First-principles data

| compound | space group | system | theory | remark | result |
|---|---|---|---|---|---|
| Nb2N | R-3m | at 8 GPa | HSE06 | - | average DOS within approximately ±0.2 eV of the Fermi level 0.468 states/eV per atom; average Fermi velocity 5.564 10⁵ m/s |
| tetragonal SrRhZnAl2 | #107 | - | HSEsol | - | average DOS within approximately ±0.2 eV of the Fermi level 0.467 states/eV per atom |
| tetragonal Ti2Ag | #139 | uniaxial strain ∥ [001]: -0.5% | TM | - | average DOS within approximately ±0.2 eV of the Fermi level 0.607 states/eV per atom; average Fermi velocity 3.536 10⁵ m/s |
| trigonal Ti2SnS5Se | #156 | - | optB88-vdW | - | average DOS within approximately ±0.2 eV of the Fermi level 0.151 states/eV per atom |
| cubic IrRhZnAl | #216 | -1.6% (110) biaxial strain | LAK | - | average DOS within approximately ±0.2 eV of the Fermi level 0.227 states/eV per atom; average Fermi velocity 10.02 10⁵ m/s |
| trigonal Hf2SSe2Te | #156 | - | r2SCAN+rVV10 | - | average DOS within approximately ±0.2 eV of the Fermi level 0.132 states/eV per atom |
| CoIn | Pm-3m | - | PBEsol+SOC | - | average DOS within approximately ±0.2 eV of the Fermi level 0.710 states/eV per atom; largest single-site spin moment (m_max) 0.464 μB; maximum absolute m_orb over all atomic sites 0.028 μB |
| A15 Nb3Ge | #223 | uniaxial strain ∥ [110]: +0.75% | HSE06 | - | average DOS within approximately ±0.2 eV of the Fermi level 0.932 states/eV per atom; uniaxial stress (+ tensile, − compressive) 2.243 GPa |
| WNb2CN2 | Amm2 | - | optB88-vdW | - | average DOS within approximately ±0.2 eV of the Fermi level 0.128 states/eV per atom |
| rhombohedral Sr2PtZn | #160 | - | PBEsol | - | average DOS within approximately ±0.2 eV of the Fermi level 0.588 states/eV per atom; average Fermi velocity 4.842 10⁵ m/s; G_VRH 10.54 GPa; isotropic Young's modulus in the Voigt–Reuss–Hill (VRH) scheme 27.98 GPa; second-order elastic constant C11 66.73 GPa; second-order elastic constant C12 36.58 GPa |
| orthorhombic Al5Si | #65 | - | MS2 | - | average DOS within approximately ±0.2 eV of the Fermi level 0.386 states/eV per atom |
| tetragonal LuCo2BGe | #107 | lattice parameters set to LaCo2BGe values | r2SCAN-L | - | average DOS within approximately ±0.2 eV of the Fermi level 0.547 states/eV per atom |
| orthorhombic Sr2PdPtGe6 | #38 | - | r2SCAN | - | average DOS within approximately ±0.2 eV of the Fermi level 0.354 states/eV per atom |
| tetragonal Rh5Cd | #123 | under uniaxial strain of +2.4% in the [110] direction, other dimensions fixed | WC | - | average DOS within approximately ±0.2 eV of the Fermi level 1.386 states/eV per atom |
| Lu2IrNi3 | R-3m | - | PBEsol | - | average DOS within approximately ±0.2 eV of the Fermi level 0.918 states/eV per atom; G_VRH 65.79 GPa; isotropic Young's modulus in the Voigt–Reuss–Hill (VRH) scheme 174.6 GPa; second-order elastic constant C11 259.1 GPa; second-order elastic constant C12 129.2 GPa; second-order elastic constant C13 115.3 GPa |
| tetragonal HfNb2N | #129 | +1% (001) biaxial strain | r2SCAN+SOC | doubtful: the average over energy may be far from the value at the Fermi level itself, and can even change the other way | average DOS within approximately ±0.2 eV of the Fermi level 0.688 states/eV per atom |
| orthorhombic TiTaGaAl | #47 | - | PBEsol | - | average DOS within approximately ±0.2 eV of the Fermi level 0.558 states/eV per atom; average Fermi velocity 5.084 10⁵ m/s; G_VRH 69.35 GPa; isotropic Young's modulus in the Voigt–Reuss–Hill (VRH) scheme 180.1 GPa; ν_H 0.298; v_L (polycrystal) 5.291 km s⁻¹ |
| monoclinic VNi5 | #12 | uniaxial strain ∥ [001]: +0.5% | LDA | - | average DOS within approximately ±0.2 eV of the Fermi level 1.040 states/eV per atom |
| ZrHf3C4 | Pmmm | - | r2SCAN | - | average DOS within approximately ±0.2 eV of the Fermi level 0.121 states/eV per atom |
| trigonal AuAg2Sn | #156 | - | HSEsol+SOC | - | average DOS within approximately ±0.2 eV of the Fermi level 0.301 states/eV per atom; average Fermi velocity 10.25 10⁵ m/s |
| tetragonal MnPd5 | #123 | - | r2SCAN | not the ground state | average DOS within approximately ±0.2 eV of the Fermi level 0.975 states/eV per atom; spin polarisation of the electronic states near the Fermi level 40.04 %; largest single-site spin moment (m_max) 4.175 μB |
| cubic MgYCu2 | #225 | - | SCAN | - | average DOS within approximately ±0.2 eV of the Fermi level 0.711 states/eV per atom; average Fermi velocity 5.030 10⁵ m/s |
| ZnZr6Sn | P-6m2 | - | r2SCAN | - | average DOS within approximately ±0.2 eV of the Fermi level 0.782 states/eV per atom |
| tetragonal TiRh4Zn2Mg | #123 | lattice parameters set to TiRh4Zn2Al values | HSE06 | - | average DOS within approximately ±0.2 eV of the Fermi level 0.277 states/eV per atom |
| tetragonal TaO | #129 | - | r2SCAN | - | average DOS within approximately ±0.2 eV of the Fermi level 0.613 states/eV per atom; average Fermi velocity 4.146 10⁵ m/s |
| CsCl-type FeSi | - | at p = 9 GPa | HSE06 | doubtful: the average over energy may be far from the value at the Fermi level itself, and can even change the other way | average DOS within approximately ±0.2 eV of the Fermi level 0.050 states/eV per atom |
| rhombohedral Zr2CO | #166 | at p = 2 GPa | r2SCAN | - | average DOS within approximately ±0.2 eV of the Fermi level 0.278 states/eV per atom; average Fermi velocity 6.733 10⁵ m/s; intraband plasma frequency ω_p (isotropic average) 5.896 eV; ab-plane unscreened plasma frequency 6.765 eV; c-axis unscreened plasma energy 3.573 eV; ρ × λ (directional average) 12.22 10⁻¹⁶ Ω m² |
| tetragonal TaPd | #129 | -1.5% (001) biaxial strain | LDA | - | average DOS within approximately ±0.2 eV of the Fermi level 0.565 states/eV per atom |
| rhombohedral In4Te3 | #166 | - | HSE06 | - | average DOS within approximately ±0.2 eV of the Fermi level 0.434 states/eV per atom |
| ZnSiAs2 | R3m | +2% biaxial strain in the (11-20) plane | SG4 | - | average DOS within approximately ±0.2 eV of the Fermi level 0.164 states/eV per atom; average Fermi velocity 4.555 10⁵ m/s; elastic strain energy 5.857 meV atom⁻¹; mean in-plane normal stress in the tension-positive convention 2.147 GPa |
| NiAs-type AlAs | - | - | r2SCAN+D3(BJ) | - | average DOS within approximately ±0.2 eV of the Fermi level 0.155 states/eV per atom; average Fermi velocity 7.169 10⁵ m/s |
| AgCuSn | I4/mmm | - | LDA (VWN) | - | average DOS within approximately ±0.2 eV of the Fermi level 0.324 states/eV per atom |